crystal  symmetry  method  remark  formation energy referenced to the C2/m phases of Sc$_{3}$In$_{2}$N$_{5}$ and Sc$_{3}$Al$_{2}$N$_{5}$ [meV per atom]
ordered Sc$_{0.6}$Al$_{0.2}$In$_{0.2}$N  Cm, monoclinic  LDA  doubtful: it includes the strain energy of another functional's geometry  26.09